With PBEsol, we obtain for Pt2PdNiSi4 [Pm, no. 6] a formation energy per atom of -0.67 eV/atom.
Calculations on Na2LiS3 [Amm2] with r²SCAN (remark: doubtful: it includes the strain energy of another functional's geometry) yield a formation energy per atom of -1.02 eV/atom.
Calculations on LaFeSb3 [Pbcm, no. 57] with PBE yield a formation energy per atom of -0.52 eV/atom.
With r²SCAN, we obtain for Pb2SnTiO6 [P4/mmm, no. 123] a formation energy per atom of -2.07 eV/atom.
With MACE-MPA-0 (machine-learned potential), we obtain for Ta3NbSe10 [Cm, no. 8] a formation energy per atom of -0.43 eV/atom.
Calculations on Pb4SnSe5 [I4/mmm] with LAK (remark: doubtful: it includes the strain energy of another functional's geometry) yield a formation energy per atom of -0.56 eV/atom.
Calculations on Ga2Al3As4Sb [R3m, no. 160] with PBE+D3(BJ) yield a formation energy per atom of -0.32 eV/atom.
With PET-OMat-S (machine-learned potential), we obtain for SrPtGe3 [I4mm, no. 107] a formation energy per atom of -0.63 eV/atom.
With LDA, we obtain for ZrMo2IrSi4 [Pm] (remark: doubtful: it includes the strain energy of another functional's geometry) a formation energy per atom of -0.43 eV/atom.
Calculations on TaTiRu3Co3 [P4mm] with r²SCAN yield a formation energy per atom of -0.12 eV/atom.
Calculations on a sheet of VSeTe with PBE (remark: doubtful) yield a formation energy per atom of -0.54 eV/atom.
Calculations on LiCdBi [F-43m, no. 216] with vdW-DF-cx yield a formation energy per atom of -0.19 eV/atom.
Calculations on TiW3Al2C2 [P-3m1, no. 164] (P-3m1 configuration, 17% heteroatomic pairs) with PBEsol yield a formation energy per atom of -0.28 eV/atom.
With PBEsol, we obtain for Ba2TiSnO6 [P4/mmm, no. 123] a formation energy per atom of -2.76 eV/atom.
Calculations on InGa2BN4 [Pm, no. 6] with PET-OMAD-S (machine-learned potential) yield a formation energy per atom of -0.41 eV/atom.
With r²SCAN, we obtain for In3Cu5O4 [C2/m, no. 12] (remark: doubtful: it includes the strain energy of another functional's geometry) a formation energy per atom of -0.54 eV/atom.
With PBEsol, we obtain for NbRu3O8 [R-3, no. 148] (remark: doubtful: it includes the strain energy of another functional's geometry) a formation energy per atom of -1.41 eV/atom.
Calculations on HfSiC2 [P3m1] (P3m1 order with 38% unlike pairs) with MACE-MPA-0 (machine-learned potential) yield a formation energy per atom of -0.02 eV/atom.
With PET-OMat-S (machine-learned potential), we obtain for Mn2NiAu [P4/mmm, no. 123] a formation energy per atom of -0.03 eV/atom.
Experimentally, PbTiO3 (P4mm) has a formation enthalpy of -286.5 kcal/mol (distorted CaTiO3 type, 298 K). Calculations on tetragonal lead titanate with PBEsol (remark: doubtful: it includes the strain energy of another functional's geometry) yield a formation energy per atom of -2.35 eV/atom.
Calculations on BaPbTi2O6 [Imm2, no. 44] with SevenNet-l3i5+D3(BJ) (machine-learned potential) yield a formation energy per atom of -2.77 eV/atom.
Calculations on HfTiS4 [Pc, no. 7] with TPSS (remark: doubtful: it includes the strain energy of another functional's geometry) yield a formation energy per atom of -1.32 eV/atom.
With LDA, we obtain for SiGe [P3m1, no. 156] a formation energy per atom of 0.01 eV/atom.
Calculations on Ru6PdNiSi4 [Pm, no. 6] with LDA (remark: doubtful: it includes the strain energy of another functional's geometry) yield a formation energy per atom of -0.39 eV/atom.